Calculated properties

low-density amorphous InGaZnO4 (mass density 4.75 g/cm³) containing an H_i defect, 168-atom sample no. 6; HSE06 hybrid DFT (remark: a learned potential made the glass; not checked against measurements; the RPA puts such levels lower in energy); (+1/-1) transition level below the conduction band minimum (most stable site for each charge state, hydride only for charge -1) -0.51 eV; (+1/-1) charge transition level below the conduction band minimum, between the most stable site of each charge state -0.13 eV